Hf2TeSO10 (space group Pmc2_1, no. 26) was studied in SevenNet-l3i5 (machine-learned potential) (remark: doubtful: the cell and its end members may not have kept one structure), where its energy of mixing from HfSO5 and HfTeO5 in the Pnma structure equals 31.13 meV/atom.